Crystal; Case; Method; Remark; ΔE_rxn per atom removed (overall reaction) [eV]
amorphous HfO2 with 6.7 F/nm²; reaction Hf* + 4 F* + 4 SiCl4(g) → Hf vacancy + HfCl4(g) + 4 SiFCl3(g) at a top Hf atom (originally bonded to 5 F and 1 O), lateral cell area of 1.19 nm²; RPBE//r²SCAN+rVV10; "r2SCAN+rVV10 missed its lab check on which materials etch; one patch of a glass that a learned potential made; the surface is metastable, as it has a lower form"; 0.57
α-AlF3(01-12), five-coordinated site; reaction Al* + 3 F* + 2 HBr(g) → Al vacancy + AlFBr2(g) + 2 HF(g) at a top Al atom (originally bonded to 5 F), lateral cell area of 1.92 nm²; ωB97M-V//r²SCAN+rVV10; r2SCAN+rVV10 missed its lab check on which materials etch; 5.90
fluorinated (0001)-oriented alpha-phase Al2O3, fluorine areal density 10.2×10¹⁴ cm⁻²; reaction Al* + 3 F* + 2 PMe3(g) → Al vacancy + AlF3(PMe3)2(g) at a top Al atom (originally bonded to 3 F and 3 O), with surface reconstruction, 1.37 nm² surface cell; rev-vdW-DF2//r²SCAN+rVV10; "not checked against measurements; the starting site has a lower form; the surface has many rebuilt forms, and lower ones may exist"; 1.96
NiCl2(10-14); reaction Ni* + 2 Cl* + 2 PEt3(g) → Ni vacancy + NiCl2(PEt3)2(g) at a top Ni atom (originally bonded to 5 Cl), 1.44 nm² cell; RPBE//r²SCAN+rVV10; "not checked against measurements; another spin state is close in energy"; -0.92